HSE06 gives wurtzite CdS (-1.5% uniaxial strain along [1-100]) a lowest optical phonon at the zone centre (negative if imaginary) of 44.94 cm⁻¹.
r²SCAN+D3(BJ) gives monoclinic Ba₃MoO₆ (C2/m) (+2% biaxial strain in the (010) plane) a lowest optical phonon at the zone centre (negative if imaginary) of 67.79 cm⁻¹, a mean electronic relative permittivity of 4.453 and a long-wavelength refractive index (mean over directions) of 2.110.
PET-OMat-S (machine-learned potential) predicts that orthorhombic Nb₅Ir (Cmmm) has a lowest optical phonon at the zone centre (negative if imaginary) of 130.2 cm⁻¹.
rVV10 predicts that trigonal Sn₃GeS₂Se₆ (P3m1) (+1.6% biaxial strain in the (0001) plane) has a lowest optical phonon at the zone centre (negative if imaginary) of 16.70 cm⁻¹.
r2SCAN predicts that orthorhombic PdNi₂AgSn₂ (Cmmm) (+1.6% biaxial strain in the (100) plane) has a lowest optical phonon at the zone centre (negative if imaginary) of 30.96 cm⁻¹.
HSE06 gives Rb4Li2BiSb (Amm2) (+1.5% uniaxial strain along [001]) a lowest optical phonon at the zone centre (negative if imaginary) of 41.93 cm⁻¹.
PBEsol gives tetragonal CsLiMnTe₂ (I-4m2) (+1.6% biaxial strain in the (001) plane) (remark: not the ground state) a lowest optical phonon at the zone centre (negative if imaginary) of 50.59 cm⁻¹.
SevenNet-0 (machine-learned potential) gives Sr5CaAg4Zn2 (C2/m) (at 8 GPa) a lowest optical phonon at the zone centre (negative if imaginary) of 20.44 cm⁻¹.